DFT results

crystal	symmetry	system	method	remark	⁹¹Zr Fermi contact term A_iso [MHz]
monoclinic ZrO2	P21/c	C on O's site next to Cl on O's site, charge -2, spin 1/2, on the O site with 4 Zr at a mean 2.21 Å and the O site with 3 Zr at a mean 2.09 Å, about C1 symmetry, nucleus: Zr with 7 O at 2.06 to 2.29 Å, 5.55 Å from the atom with the most spin	r2SCAN on HSE06 geometries	hardly checked against measurements for such a metal; much of the isotropic part may be the PAW potential's error; the isotropic part is numerically unsure by about 3 MHz; the orbital term is left out, and may be large; the isotropic part lacks core polarization; in a test radical the isotropic part was over 25% off the all-electron value	-4.76
ordered Hf₀.₅Zr₀.₅O₂	No. 7	defect pair of a Ta dopant on a Hf site and a La dopant on a Hf site, polar orthorhombic phase, Hf and Zr in alternate (001) planes, charge +1, spin 1/2, about C1 symmetry, nucleus: Zr with 7 O at 2.03 to 2.29 Å, 4.03 Å from the atom with the most spin	PBEsol on HSE06 geometries	a lower, rearranged state exists; the isotropic part is numerically unsure by about 3 MHz; the isotropic part lacks core polarization	-8.52